First-principles data

LuLaRu6Sn4 (P6/mmm, No. 191) (at 3 GPa) was studied in LDA, where its highest spin moment of any atom equals 0.000 Bohr magnetons.
Within r2SCAN, GeC (Pm, No. 6) (-1% uniaxial strain along [100]) is found to have an a of 5.042 Å, a lattice parameter b of 2.808 Å, a unit-cell parameter c of 10.55 Å, a theoretical density of 5.650 g/cm³, an avg. NN distance rNN of 1.797 Å and a shortest C–X distance (X in the first shell) of 1.496 Å.
TaAs (P-6m2) (+3% biaxial strain in the (0001) plane) was studied in optB88-vdW, where its DOS near EF (about ±0.2 eV) equals 0.181 states/eV per atom, its average Fermi velocity equals 3.574 10⁵ m/s, its elastic strain energy equals 22.36 meV per atom and its mean in-plane normal stress in the tension-positive convention equals 6.406 GPa.
ScAl3O6 (R32) (R32 order with 38% unlike pairs) was studied in rigid-ion Morse (force field), where its average volume per atom equals 9.2 Å3/atom.